Computed values

RuPdAs in #216, neutral Pd monovacancy (V(Pd)), 48-atom cell, from the pure elements by GGA-PBEsol -> defect formation enthalpy ΔHf 1.20 eV